optB88-vdW//r²SCAN+rVV10 run on pristine Cu(111), reaction Ru(dmbd)(CO)3 → Ru(dmbd)(CO)2* + CO* (Ru(dmbd)(CO)3 = tricarbonyl(2,3-dimethylbutadiene)ruthenium) at a full inhibitor layer of pyridine (bound by pyridine → C5H4N* + ½ H2; 4.7 per nm²), less one molecule per cell,, 1.48 nm² surface unit cell (remark: not checked against measurements; an unconfirmed saddle) finished: E_TS relative to the separated reactants = 0.95 eV, activation energy E_a referenced to the adsorbed state = 2.04 eV
r²SCAN+rVV10 run on bare W(110), reaction Zr(NMe2)4 → C8H23N4Zr* + H* (by C-H scission; Zr(NMe2)4 = tetrakis(dimethylamido)zirconium) at a full inhibitor layer of bis(dimethylamino)dimethylsilane (bound by SiMe2(NMe2)2 → SiC4H12N* + C2H6N*; 1.3 per nm²), 1.48 nm² cell (remark: not checked against measurements) finished: E_TS relative to the separated reactants = 0.71 eV, activation energy E_a referenced to the adsorbed state = 1.51 eV, change in transition-state energy on inhibition, inhibited minus uninhibited, most favourable site on each surface = 4.49 eV
rev-vdW-DF2//r²SCAN+rVV10 run on pristine Ru(0001), reaction HfCp(NMe2)3 → C11H22HfN3* + H* (by C-H scission; HfCp(NMe2)3 = (cyclopentadienyl)tris(dimethylamido)hafnium) at a full inhibitor layer of hexafluoroacetylacetone (enol) (bound by Hhfac → C5HO2F6* + ½ H2; 2.5 per nm²), less one molecule per cell,, 1.57 nm² surface unit cell (remark: not checked against measurements) finished: E_TS relative to the separated reactants = -1.23 eV, activation energy E_a referenced to the adsorbed state = 0.89 eV, change in transition-state energy on inhibition, inhibited minus uninhibited, most favourable site on each surface = 1.10 eV
r²SCAN+rVV10 run on amorphous SiO₂ with 4.1 OH per 100 Å² of surface, reaction O-H* + HfCp2Cl2 → O-Hf(C5H5)2Cl* + HCl (HfCp2Cl2 = dichlorobis(cyclopentadienyl)hafnium) at a full inhibitor layer of acetic acid (bound by AcOH + OH* → C2H3O2* + H2O; 3.4 per nm²), less one molecule per cell,, 1.45 nm² surface unit cell (remark: not checked against measurements; an unconfirmed saddle; one patch of a glass that a learned potential made; the slab has a lower form) finished: E_TS relative to the separated reactants = 0.10 eV, activation energy E_a referenced to the adsorbed state = 1.05 eV, change in transition-state energy on inhibition, inhibited minus uninhibited, most favourable site on each surface = 0.55 eV
RPBE//r²SCAN+rVV10 run on bare TiN film surface, (100) orientation, reaction RuCp2 → Ru(C5H5)* + C5H5* (dissociative adsorption), surface cell area 1.16 nm² (remark: r2SCAN+rVV10 missed its lab check on barriers; a barrierless path may exist; a higher saddle may lie on the way; the saddle covers only a later part of the step) finished: E_TS relative to separated reactants = 2.36 eV, reverse activation barrier E_a(rev) = 0.27 eV
ωB97M-V//r²SCAN+rVV10 run on amorphous Al₂O₃ with 7.2 OH per 100 Å² of surface, reaction [C4H9O3P]H* + Ru(EtCp)2 → [C4H9O3P]Ru(EtCp)* + EtCpH (Ru(EtCp)2 = bis(ethylcyclopentadienyl)ruthenium) at a full inhibitor layer of butylphosphonic acid (bound by BuPO3H2 + OH* → PC4H10O3* + H2O; 5.4 per nm²), less one molecule per cell,, 1.11 nm² surface unit cell (remark: not checked against measurements; one patch of a glass that a learned potential made; the reference layer relaxed to a lower form; the slab has a lower form) finished: E_TS relative to the separated reactants = 1.75 eV, activation energy E_a referenced to the adsorbed state = 2.78 eV, ΔE_r for forming the adsorbed products from the non-interacting reactants = 0.88 eV, overall reaction energy, separated reactants to separated products = 1.41 eV
optB88-vdW//r²SCAN+rVV10 run on pristine Mo(110), reaction [C6H5N]H* + Mo(NMe2)4 → [C6H5N]Mo(NMe2)3* + HNMe2 (Mo(NMe2)4 = tetrakis(dimethylamido)molybdenum) at a full inhibitor layer of aniline (bound by aniline → C6H6N* + ½ H2; 2.6 per nm²), less one molecule per cell,, 1.54 nm² surface unit cell (remark: not checked against measurements; an unconfirmed saddle) finished: E_TS relative to the separated reactants = -0.75 eV
optB88-vdW//r²SCAN+rVV10 run on amorphous Si3N4 with 4.3 NH2 and 4.3 NH per nm², reaction N-H* + MoO2Cl2 → N-MoO2Cl* + HCl at a full inhibitor layer of butylamine (bound by BuNH2 → C4H11N*; 1.7 per nm²), 1.16 nm² cell (remark: not checked against measurements; an unconfirmed saddle; its edge-sharing tetrahedra may be unusually reactive; one patch of a glass that a learned potential made; the slab has a lower form) finished: E_TS relative to the separated reactants = -1.34 eV, activation energy E_a referenced to the adsorbed state = 0.51 eV
rev-vdW-DF2//r²SCAN+rVV10 run on amorphous HfO₂ with 6.7 OH per 100 Å² of surface, reaction Hf(NMe2)4 → HfC8H24N4(H)* (in which the surface's O-H bond parts, with what it took from the surface in brackets; Hf(NMe2)4 = tetrakis(dimethylamido)hafnium) at a full inhibitor layer of (dimethylamino)trimethylsilane (bound by SiMe3(NMe2) + H* → SiC3H9* + C2H7N; 2.5 per nm²), less one molecule per cell,, 1.19 nm² surface unit cell (remark: not checked against measurements; from a constrained structure, not a true saddle; one patch of a glass that a learned potential made) finished: E_TS relative to the separated reactants = -0.56 eV, activation energy E_a referenced to the adsorbed state = 0.34 eV, change in transition-state energy on inhibition, inhibited minus uninhibited, most favourable site on each surface = 1.31 eV